First-principles data

compound, case, functional, remark, C_Q(¹⁷O) [MHz]
InGaZnO4 (amorphous), "O atom (bonded to 1 In, 1 Ga and 1 Zn; 2.67 Å from the defect) at an O vacancy (charge +2; the missing O was bonded to 1 Ga and 2 Zn; nearest metals Zn at 2.2 Å, Ga at 2.5 Å, Zn at 2.8 Å, Ga at 3.1 Å and Ga at 3.5 Å)", HSE06 on r2SCAN geometries, such values missed their lab check; a learned potential made the glass, 5.40